Within optB88-vdW//rev-vdW-DF2, loss of CO from adsorbed Ru(CO)5, giving Ru(CO)4* and CO*, on Al-terminated RuAl(100) already carrying 3.1 CH3CH(CH2)CH3 per nm² (slab area 1.61 × 10⁻¹⁴ cm² per cell) (remark: the same calculation in rev-vdW-DF2 missed its lab check on clean surfaces' barriers) is found to have an activation barrier from the adsorbed reactant of 0.80 eV, an energy of the transition state relative to the gas-phase reactant of -1.04 eV and an energy of the transition state less that on the clean surface, both relative to the gas of 0.99 eV.